At the PBE level, PbSiGe2 (space group P-4m2, #115) shows a DOS within ~0.4 eV of EF of 0.137 states/eV per atom, a highest Γ-point phonon frequency of the simulation cell of 342.5 cm⁻¹ and a mixing energy relative to SiGe and PbGe in the F-43m structure of 76.88 meV per atom.